LiSrZrNbO6 (F-43m, No. 216) by PBE0@PBE → theoretical smallest direct gap 5.015 eV
Pb3HfSnO7 (I4mm) by MACE-MPA-0 (machine-learned potential) → lowest optical phonon at the zone centre (negative if imaginary) -96.23 cm⁻¹